{"compound": "formation of HfN* and F* from adsorbed HfNF on (100)-oriented HfN with Hf/N surface termination", "method": "RPBE//rev-vdW-DF2", "E_a from the adsorbed reactant [eV]": 1.11}